SnPbGe2Se2S2 (P1) by DFT-LDA (remark: doubtful: it includes the strain energy of another functional's geometry) -> enthalpy of mixing ΔH_mix from the Pm end members SnGe3Se2S2 and SnPb3Se2S2 5.424 meV per atom